Simulation summary

| Compound | Space group | Case | measured | Method | Remark | Heat of formation [eV per atom] |
|---|---|---|---|---|---|---|
| KLiMg3O4 | Cm | - | - | RPA@r²SCAN | - | -2.54 |
| dilithium oxide | #136 | - | Li2O (fluorite type, Fm-3m): formation enthalpy -142.4 kcal/mol (298 K) | hybrid DFT (HSE06) | doubtful: it includes the strain energy of another functional's geometry | -1.86 |
| intermetallic Nb5Co | #65 | - | - | PET-OMat-S (machine-learned potential) | - | 0.00 |
| Sc2TiN3 (scandium titanium nitride) | #65 | - | - | MACE-MPA-0 (machine-learned potential) | - | -1.90 |
| Pb3S2Te | #71 | - | - | DFT-PBEsol | - | -0.45 |
| intermetallic Ti3In | #63 | - | - | PET-OMat-S (machine-learned potential) | - | -0.14 |
| Ta2Te9 (tantalum telluride) | #15 | - | - | PET-OMat-S (machine-learned potential) | doubtful: it includes the strain energy of another functional's geometry | -0.22 |
| NbSn2SSe5 | #156 | - | - | HSE06+D3(BJ) | doubtful: it includes the strain energy of another functional's geometry | -0.56 |
| intermetallic CePtIn2 | #63 | - | - | DFT-PBEsol | - | -0.66 |
| MgSb2 (magnesium antimonide) | #64 | - | - | DFT-PBEsol | - | -0.13 |
| intermetallic YRu3AlSn | #191 | - | - | DFT (r2SCAN) | - | -0.27 |
| intermetallic Sr3Mg4Y | #123 | - | - | DFT-PBEsol | - | -0.06 |
| Pt2NiAl3 | R3m | - | - | optB86b-vdW | doubtful: it includes the strain energy of another functional's geometry | -0.65 |
| Sr2Ag2CoO2Se2 | I4/mmm | - | - | hybrid DFT (HSE06) | doubtful: it includes the strain energy of another functional's geometry | -1.53 |
| intermetallic VNi | #141 | - | - | DFT-PBEsol | - | -0.08 |
| intermetallic MgV3Fe8 | #160 | - | - | BEEF-vdW | doubtful: it includes the strain energy of another functional's geometry | 0.01 |
| Ti2Ge (titanium germanide) | #140 | - | - | DFT (LDA) | doubtful: it includes the strain energy of another functional's geometry | -0.61 |
| La6IrO12 (lanthanum iridium oxide) | #148 | - | - | SevenNet-l3i5 (machine-learned potential) | - | -2.91 |
| Pb2Zn3STe4 | #160 | - | - | PET-MAD-S 1.6 (machine-learned potential) | - | -0.46 |
| Ta3WTi2C6 (tantalum tungsten titanium carbide) | #164 | - | - | r²SCAN+rVV10 | - | -0.73 |
| Pt5IrGe3 | Amm2 | - | - | DFT (r2SCAN) | - | -0.30 |
| Pd8SbP2 | #12 | - | - | BEEF-vdW | doubtful: it includes the strain energy of another functional's geometry | -0.43 |
| intermetallic V6Cr5Zn | #71 | - | - | hybrid DFT (HSE06) | doubtful: it includes the strain energy of another functional's geometry | 0.36 |
| intermetallic Ti2CrRh | #123 | - | - | RPA@r²SCAN | doubtful: it includes the strain energy of another functional's geometry | -0.46 |
| intermetallic CoCuAl3 | #107 | - | - | PET-OMat-S (machine-learned potential) | doubtful: it relaxed to a cell whose proportions differ from the given one's by over 8% | -0.28 |
| BaPbCo2O6 | P-6m2 | spins ferromagnetic | - | DFT-PBEsol | - | -1.50 |
| ordered Sr0.5Ca0.5PbSe2 | #74 | - | - | DFT-PBEsol | - | -1.27 |
| H2TaNbO6 | R3 | - | - | MACE-MPA-0 (machine-learned potential) | - | -2.09 |
| Mn6Al2O (manganese aluminum oxide) | #164 | - | - | LAK | doubtful: it includes the strain energy of another functional's geometry | -0.41 |
| K2HgSiTe4 | #125 | P-42m-type order, 100% pairs of dissimilar atoms | - | DFT (r2SCAN) | - | -0.64 |
| LiYbAg2P2 | P-3m1 | - | - | PET-OMat-S (machine-learned potential) | - | -0.64 |
| BaLa2CuS5 | I4/mcm | - | - | DFT-PBEsol | - | -1.79 |